low-density amorphous InGaZnO$_{4}$ (5.24 g/cm³), Zn atom (bonded to 4 O; 3.62 Å from the defect) at an O vacancy holding one H (charge -1; as H on metal; the missing O was bonded to 2 Ga and 1 Zn; nearest metals Ga at 1.8 Å, Zn at 2.0 Å, Ga at 2.8 Å, Zn at 3.1 Å and Zn at 3.6 Å) | r2SCAN meta-GGA (remark: not checked against measurements; a learned potential made the glass; it may ionize in a larger cell; metals trap two of the electrons, and in HSE06 such forms are almost never as stable as charge +1; without the cell's charged background, about 0.2 eV higher per unit of positive charge; with the core hole its sign may differ) | Zn 1s BE shift (initial state only) vs. mean Zn BE of the defect-free film: -0.87 eV | initial-state contribution to the Zn 1s binding energy shift, referenced to the same atom with no defect present: 0.00 eV